Calculated properties

According to PBE, Pb substituting for Sb (7-fold site) in Mo3Sb7 (space group Im-3m) (1 in 28) has an a of 9.675 Å, a mean dopant–neighbour distance over the 7 closest atoms of 3.044 Å and an atomic volume change ΔΩ/Ω_0 of 0.506 %.
At the PBE level, a tin-on-gallium substitution (SnGa) (site 3 of 4) in ordered In0.2Ga0.8As (space group Cm, No. 8) (1 out of 12) shows an a of 7.250 Å, a unit-cell edge length b of 4.181 Å, a lattice parameter c of 17.04 Å, a mean dopant–neighbour distance over the 4 closest atoms of 2.692 Å and an atomic volume change ΔΩ/Ω_0 of 2.388 %.
According to PBEsol, an oxygen-on-fluorine substitution (OF) in rutile manganese(II) fluoride (1 out of 16) has an a of 4.820 Å, a lattice parameter c of 3.238 Å, a mean dopant–neighbour distance over the 3 closest atoms of 1.911 Å and an atomic volume change ΔΩ/Ω_0 of -2.491 %.
At the r2SCAN level, a titanium-on-scandium substitution (TiSc) (site 3 of 3) in Ga1 N6 Sc5 (space group P-3m1, No. 164) (1 out of 20) shows an a of 3.148 Å, a lattice parameter c of 15.29 Å, a mean dopant–neighbour distance over the 6 closest atoms of 2.162 Å and an atomic volume change ΔΩ/Ω_0 of -0.970 %.